First-principles data

According to PBEsol, orthorhombic Y$_{3}$GaO$_{6}$ (yttrium gallium oxide) (Cmc2$_{1}$, #36) (+2.4% axial strain in the [100] direction) has an effective mass of electrons of 0.46 m₀.
At the r2SCAN+rVV10 level, trigonal LaMnSbO$_{6}$ (P312, #149) shows a bulk modulus B$_{0}$ of 155 GPa.